hydroxylated m-ZrO₂(1̄11) (2.3 terminal OH, 2.3 bridging OH and 2.3 H₂O per nm²), reaction O-H* + SiH2(NEt2)2 → O-SiH2(NEt2)* + HNEt2 (first ligand exchange), periodic surface cell, 1.33 nm²; r²SCAN+rVV10 (remark: the saddle covers only part of the step); zero-point correction to the activation barrier (from an intermediate) -0.04 eV; zero-point correction to the transition-state energy (relative to the separated reactants) 0.05 eV
H-terminated Ge(111) with one H per top-layer Ge atom, etch step (*Ge)2GeI2 + I(g) → (*Ge)GeI3 + *Ge• (I• breaking the Ge-Ge back bond; once the site has reacted with 1 HI), 1.25 nm^2 surface supercell; r²SCAN+rVV10 (remark: its electronic state is in doubt); zero-point correction to the activation barrier (from the adsorbed state) -0.02 eV
3C-SiC(001) (2×1), H-covered apart from the site, reaction PH2* → PH* + H* (decomposition of an adsorbed fragment; the group's H moves to a surface Si atom that is bonded to its site) at the two atoms of one dimer (Si-PH2 and bare Si), periodic surface cell, 1.52 nm²; r²SCAN+rVV10 (remark: the reference surface relaxed to a lower form); zero-point correction to the activation barrier -0.12 eV; zero-point correction to the reaction energy -0.03 eV
Si(110), with one H on each top Si atom, etch step (*Si)(*SiH)2SiH + H2O(g) + NH3(g) → (*Si)(*SiH)2Si(OH) + H2(g) + NH3(g) (H2O replacing H, with NH3 as the proton's relay), 1.25 nm² cell; r²SCAN+rVV10; zero-point correction to the activation barrier (from the adsorbed state) 0.02 eV; zero-point correction to the transition-state energy (relative to the separated reactants) 0.16 eV; zero-point correction to the co-adsorption energy of both molecules before reaction 0.13 eV; zero-point correction to the reaction energy (from the separated reactants to the separated products) -0.14 eV
CaF2(111), ligand transfer F* + SiCl2(CH3)2 → Cl* + SiFCl(CH3)2, which hands Cl to a top Ca atom (originally bonded to 7 F), 1.52 nm² cell; r²SCAN+rVV10; zero-point correction to the activation barrier (from the adsorbed state) 0.02 eV; zero-point correction to the transition-state energy (relative to the separated reactants) 0.04 eV; zero-point correction to the adsorption energy before reaction 0.03 eV; zero-point correction to the reaction energy (from the separated reactants to the separated products) 0.01 eV
bare anatase TiO2(101), reaction SiCl4 → SiCl3* + Cl* (dissociative adsorption), 1.16 nm² cell; r²SCAN+rVV10; zero-point correction to the activation barrier (from the adsorbed state) -0.02 eV; zero-point correction to the transition-state energy (relative to the separated reactants) 0.00 eV; zero-point correction to the adsorption energy before reaction 0.02 eV; zero-point correction to the reaction energy (from the separated reactants to the product) 0.02 eV
GaP (110) surface, no adsorbates, etch step CF3I(g) → CF2 (on 1 Ga) + F (on 1 Ga) + I (on 1 P) (CF3I breaking its C-I bond), 1.25 nm^2 surface supercell; r²SCAN+rVV10; zero-point correction to the activation barrier (from the adsorbed state) -0.08 eV; zero-point correction to the transition-state energy (relative to the separated reactants) -0.07 eV; zero-point correction to the adsorption energy before reaction 0.01 eV; zero-point correction to the reaction energy (from the separated reactants to the product) -0.04 eV
β-ZrF4(-111), ligand transfer F* + SnCl4 → Cl* + SnFCl3, which hands Cl to a top Zr atom (originally bonded to 6 F), 1.80 nm² cell; r²SCAN+rVV10 (remark: the saddle may be that of another motion); zero-point correction to the activation barrier (from the adsorbed state) 0.01 eV; zero-point correction to the transition-state energy (relative to the separated reactants) 0.03 eV
otherwise adsorbate-free AlSb(110) surface, reaction H* + H* → H2(g) (recombinative desorption) at two top atoms that face each other across a trough (Al-H and Sb-H), periodic surface cell, 1.61 nm²; r²SCAN+rVV10; zero-point correction to the activation barrier -0.08 eV; zero-point correction to the reaction energy (to the separated products) -0.08 eV
clean rhenium (0001) surface, reaction SiH4 → SiH3* + H* (dissociative adsorption), periodic surface cell, 1.05 nm²; r²SCAN+rVV10; zero-point correction to the activation barrier (from the adsorbed state) -0.05 eV; zero-point correction to the transition-state energy (relative to the separated reactants) -0.05 eV; zero-point correction to the adsorption energy before reaction -0.01 eV; zero-point correction to the reaction energy (from the separated reactants to the product) 0.00 eV
ScF₃(100), fivefold site, ligand transfer F* + SiBr4 → Br* + SiFBr3, which hands Br to a top Sc atom (originally bonded to 5 F), 1.62 nm^2 surface supercell; r²SCAN+rVV10; zero-point correction to the activation barrier (from the adsorbed state) 0.00 eV; zero-point correction to the transition-state energy (relative to the separated reactants) 0.01 eV; zero-point correction to the adsorption energy before reaction 0.03 eV; zero-point correction to the reaction energy (from the separated reactants to the separated products) 0.02 eV
a-SiO₂ with a free-OH surface coverage of 1.4 groups/nm², etch step (*O)SiF3 + HCl(g) → *OH + SiClF3(g) (HCl breaking the last Si-O back bond; once the site has reacted with 2 HF), scission of the 1.59 Å bond at the Si with starting bonds Si-F 1.56, 1.57, 1.58 Å and Si-O 1.59 Å, in-plane cell area 1.45 nm²; r²SCAN+rVV10 (remark: one patch of a glass that a learned potential made; one site of one small amorphous model; the surface is metastable, as it has a lower form); zero-point correction to the activation barrier (from the adsorbed state) 0.01 eV; zero-point correction to the transition-state energy (relative to the separated reactants) 0.07 eV; zero-point correction to the adsorption energy before reaction 0.06 eV; zero-point correction to the reaction energy (from the separated reactants to the separated products) 0.09 eV
otherwise adsorbate-free AlN(112̄0), reaction NH3(g) + C2H5* → NH2* + C2H6(g) (exchange with a surface group; the molecule's H atom bonds to the surface group's C atom, and the rest of the molecule stays on the surface) at a surface Al atom, H* on a neighboring N, 1.07 nm² periodic cell; r²SCAN+rVV10; zero-point correction to the activation barrier (from the adsorbed state) -0.13 eV; zero-point correction to the transition-state energy (relative to the separated reactants) -0.02 eV; zero-point correction to the adsorption energy before reaction 0.11 eV; zero-point correction to the reaction energy (from the separated reactants to the separated products) 0.06 eV
clean InAs(001) with the β2(2×4) reconstruction, reaction Si2H6(g) → SiH3* + SiH3* (dissociative adsorption; SiH3 goes to the In atom and SiH3 to the As atom) at a threefold atom at the trench's edge and the dimer atom that it bears (bare In and bare As), periodic surface cell, 2.96 nm²; r²SCAN+rVV10; zero-point correction to the activation barrier (from the adsorbed state) -0.06 eV; zero-point correction to the transition-state energy (relative to the separated reactants) -0.04 eV; zero-point correction to the adsorption energy before reaction 0.02 eV
bare β-Mo2N(001), etch step *NH + HF(g) → F (on 1 Mo) + *NH-H (HF splitting its H-F bond; once the site has reacted with 1 HF), 1.44 nm² cell; r²SCAN+rVV10 (remark: r2SCAN+rVV10's magnetism here may be an artefact; the saddle covers only a later part of the step; the surface is metastable, as it has a lower form); zero-point correction to the activation barrier (from the adsorbed state) -0.03 eV; zero-point correction to the transition-state energy (relative to the separated reactants) 0.02 eV
GaN (101̄0) surface, no adsorbates, etch step *GaCl + Cl2(g) → *GaCl-Cl + Cl (on 1 N), where Cl is shared with Ga (Cl2 splitting its Cl-Cl bond; once the site has reacted with 1 Cl2), 0.99 nm^2 surface supercell; r²SCAN+rVV10 (remark: the saddle covers only a later part of the step); zero-point correction to the activation barrier (from the start of the path) -0.01 eV; zero-point correction to the transition-state energy (relative to the separated reactants) 0.02 eV
clean Si₀.₇₅Ge₀.₂₅(001)-(2×1) surface, pseudomorphically strained to Si (−1.0% strain), reaction Ga (adatom) + Si (top layer) → Ga (top layer) + Si (adatom) (an adatom's exchange into the top layer), periodic surface cell, 2.36 nm²; r²SCAN+rVV10 (remark: a bare dimer is flat rather than buckled in some state; one random arrangement of the alloy); zero-point correction to the activation barrier -0.02 eV; zero-point correction to the reaction energy 0.00 eV
slab of Si₀.₅Ge₀.₅(100) with OH and H bonded to the Si and Ge atoms of each dimer, respectively, on alternating sides of the row, etch step (*Ge)2(*GeH)Si(OH) + H2O(g) → (*Ge)(*GeH)Si(OH)2 + *GeH (H2O breaking the Si-Ge back bond), attack on the 2.39 Å bond of the Si with pre-reaction bonds to O (1.66 Å) and Ge (2.38, 2.39, 2.46 Å), in a cell of 1.22 nm²; r²SCAN+rVV10 (remark: one random arrangement of the alloy); zero-point correction to the activation barrier (from the adsorbed state) -0.02 eV; zero-point correction to the transition-state energy (relative to the separated reactants) 0.07 eV; zero-point correction to the adsorption energy before reaction 0.09 eV; zero-point correction to the reaction energy (from the separated reactants to the product) 0.03 eV
β-Si3N4(0001) with 6.0 NH2 and 6.0 NH per nm², reaction N-WCl4* + N2H4 → N-WCl3(NHNH2)* + HCl (co-reactant's ligand exchange; following N-H* + WCl5 → N-WCl4* + HCl; the grafted W is bonded to one N of the surface; one surface proton has also moved), 1.50 nm² cell; r²SCAN+rVV10; zero-point correction to the activation barrier (from the adsorbed state) -0.18 eV; zero-point correction to the transition-state energy (relative to the separated reactants) -0.09 eV; zero-point correction to the adsorption energy before reaction 0.10 eV; zero-point correction to the reaction energy (from the separated reactants to the separated products) -0.11 eV
fluorinated α-Al₂O₃(0001) with 10.2 F/nm², ligand transfer F* + SiCl(CH3)3 → Cl* + SiF(CH3)3, which hands Cl to a top Al atom (originally bonded to 2 O and 2 F), 1.37 nm^2 surface supercell; r²SCAN+rVV10 (remark: the starting site has a lower form); zero-point correction to the activation barrier (from the adsorbed state) 0.00 eV; zero-point correction to the transition-state energy (relative to the separated reactants) 0.03 eV; zero-point correction to the adsorption energy before reaction 0.03 eV; zero-point correction to the reaction energy (from the separated reactants to the separated products) -0.01 eV
bare Cu2O(111), reaction ZnEt2 → ZnEt* + Et* (dissociative adsorption), slab area 1.24 nm² per cell; r²SCAN+rVV10 (remark: the reference surface relaxed to a lower form); zero-point correction to the activation barrier (from the adsorbed state) -0.04 eV; zero-point correction to the transition-state energy (relative to the separated reactants) -0.07 eV; zero-point correction to the reaction energy (from the separated reactants to the product) -0.03 eV
Ta(110) with 3.3 F per nm² on its terrace, etch step *TaF3 + *F → TaF4(g) (the Ta is an adatom, and takes F from the terrace), 1.23 nm² cell; r²SCAN+rVV10; zero-point correction to the activation barrier (from the start of the path) -0.02 eV
otherwise adsorbate-free InN(101̄0) surface, reaction SiH3* → SiH2* + H* (decomposition of an adsorbed fragment; the group's H moves to a surface N atom that is two bonds from its site, and its Si atom bonds to a surface In atom that is three or more bonds from its site) at two bonded surface atoms (In-H and N-SiH3), periodic surface cell, 1.61 nm²; r²SCAN+rVV10; zero-point correction to the activation barrier -0.12 eV
Ge(001)-(2×1):H surface, apart from the reacting sites, reaction Ge2H6(g) → GeH3* + GeH3* (dissociative adsorption; GeH3 goes to the Ge atom and GeH3 to the P atom) at the two atoms of one dimer (bare Ge and bare P), periodic surface cell, 2.56 nm²; r²SCAN+rVV10; zero-point correction to the activation barrier (from the adsorbed state) -0.06 eV; zero-point correction to the transition-state energy (relative to the separated reactants) -0.05 eV; zero-point correction to the adsorption energy before reaction 0.01 eV; zero-point correction to the reaction energy (from the separated reactants to the product) 0.02 eV
clean monoclinic WO₃(001), reaction H2 → H* + H* (dissociative adsorption), periodic surface cell, 1.08 nm²; r²SCAN+rVV10; zero-point correction to the activation barrier (from the adsorbed state) 0.01 eV; zero-point correction to the transition-state energy (relative to the separated reactants) 0.11 eV; zero-point correction to the adsorption energy before reaction 0.09 eV; zero-point correction to the reaction energy (from the separated reactants to the product) 0.19 eV
InP (110) surface, no adsorbates, etch step CF4(g) → CF3 (on 1 P) + F (on 1 In) (CF4 breaking its C-F bond), 1.47 nm^2 surface supercell; r²SCAN+rVV10; zero-point correction to the activation barrier (from the adsorbed state) -0.08 eV; zero-point correction to the transition-state energy (relative to the separated reactants) -0.06 eV; zero-point correction to the adsorption energy before reaction 0.01 eV; zero-point correction to the reaction energy (from the separated reactants to the product) -0.03 eV
β-Ga₂O₃(010) surface without terminating groups, etch step CF3I(g) → CF3 (on 1 O) + I (on 2 Ga), with the surface's Ga-O formed, and Ga-O and Ga-O parted (CF3I breaking its C-I bond), supercell cross-section 1.37 nm²; r²SCAN+rVV10 (remark: the surface is metastable, as it has a lower form); zero-point correction to the activation barrier (from the adsorbed state) -0.01 eV; zero-point correction to the transition-state energy (relative to the separated reactants) 0.00 eV; zero-point correction to the adsorption energy before reaction 0.01 eV; zero-point correction to the reaction energy (from the separated reactants to the product) 0.06 eV
clean ZnO(101̄0) surface (wurtzite, B4), reaction GaMe3 → GaMe2* + Me* (dissociative adsorption), periodic surface cell, 1.34 nm²; r²SCAN+rVV10; zero-point correction to the activation barrier (from the adsorbed state) -0.02 eV; zero-point correction to the transition-state energy (relative to the separated reactants) -0.02 eV; zero-point correction to the adsorption energy before reaction 0.00 eV; zero-point correction to the reaction energy (from the separated reactants to the product) -0.01 eV
α phase of the clean GaAs(001)-c(4×4) surface, reaction GaCl3(g) → GaCl2* + Cl* (dissociative adsorption; GaCl2 goes to the As atom and Cl to the Ga atom) at the two atoms of one dimer (bare Ga and bare As), for the centre dimer of a block in a cell of 1.28 nm²; r²SCAN+rVV10; zero-point correction to the activation barrier (from the adsorbed state) -0.01 eV; zero-point correction to the transition-state energy (relative to the separated reactants) 0.01 eV; zero-point correction to the adsorption energy before reaction 0.02 eV; zero-point correction to the reaction energy (from the separated reactants to the product) 0.01 eV
hydroxylated rutile-SnO₂(110) carrying 4.7 terminal OH nm⁻² and 4.7 bridging OH nm⁻², reaction O-In(NMe2)2* + H2O → O-In(NMe2)(OH)* + HNMe2 (co-reactant's ligand exchange; following O-H* + In(NMe2)3 → O-In(NMe2)2* + HNMe2; the grafted In is bonded to one O and one OH of the surface), periodic surface cell, 1.29 nm²; r²SCAN+rVV10 (remark: sensitive to the slab's thickness; the starting fragment isn't quite the equation's); zero-point correction to the activation barrier (from the adsorbed state) -0.08 eV; zero-point correction to the transition-state energy (relative to the separated reactants) 0.02 eV; zero-point correction to the adsorption energy before reaction 0.10 eV; zero-point correction to the reaction energy (from the separated reactants to the separated products) 0.07 eV
bare rutile GeO2(110), etch step *GeBr2 + HBr(g) → *GeBr2-Br + H (on 1 O) (HBr splitting its H-Br bond; once the site has reacted with 2 HBr), 1.07 nm² cell; r²SCAN+rVV10 (remark: sensitive to the slab's thickness); zero-point correction to the activation barrier (from the adsorbed state) -0.04 eV; zero-point correction to the transition-state energy (relative to the separated reactants) 0.01 eV; zero-point correction to the adsorption energy before reaction 0.04 eV
F-saturated diamond(111) with every topmost C atom capped by one F, etch step (*C)3CF + HF(g) → (*C)2CF2 + *CH (HF breaking the C-C back bond), supercell cross-section 0.88 nm²; r²SCAN+rVV10; zero-point correction to the activation barrier (from the adsorbed state) -0.01 eV; zero-point correction to the transition-state energy (relative to the separated reactants) 0.02 eV; zero-point correction to the adsorption energy before reaction 0.03 eV; zero-point correction to the reaction energy (from the separated reactants to the product) 0.21 eV